non-crystalline In–Ga–Zn oxide with [In]:[Ga]:[Zn] = 1:1:2, Zn atom (bonded to 3 O at 1.84 to 2.03 Å), non-defective cell, melt-quench realization 1
functional: r2SCAN meta-GGA
remark: such values missed their lab check; a learned potential made the glass; the sign means little, as η is near 1
quadrupole coupling C_Q of ⁶⁷Zn: 46.9 MHz
field-gradient asymmetry η: 0.99